otherwise bare InAs(110), reaction AsH2* → AsH* + H* (decomposition of an adsorbed fragment; the group's H moves to a surface As atom that is three or more bonds from its site) at two bonded surface atoms (In-AsH2 and As-H), 1.57 nm² cell by r2SCAN+rVV10 (remark: the surface rearranged as it relaxed) => d(H–As) at the TS (bond formed) 1.69 Å, d(As–H) at the TS (bond cleaved) 1.97 Å, lower-bound estimate of the transition structure's imaginary frequency 329 cm⁻¹